DFT results

compound; case; method; remark; apparent barrier (transition state vs. separated reactants) [eV]; transition-state energy relative to the adsorbed state [eV]; inhibitor-induced shift in transition-state energy (inhibited minus uninhibited surface, each at its best site) [eV]
OH-terminated amorphous SiO2 (4.1 OH nm⁻²); "reaction Mo(cht)(CO)3 → Mo(cht)(CO)2* + CO (Mo(cht)(CO)3 = tricarbonyl(cycloheptatriene)molybdenum) at a full inhibitor layer of (dimethylamino)trimethylsilane (bound by SiMe3(NMe2) + H* → SiC3H9* + C2H7N; 2.8 per nm²), 1.45 nm² cell"; r2SCAN+rVV10; "not checked against measurements; a spectator ligand has slipped on or left its metal; from a constrained structure, not a true saddle; one patch of a glass that a learned potential made; the slab has a lower form"; 2.45; 3.06; 1.77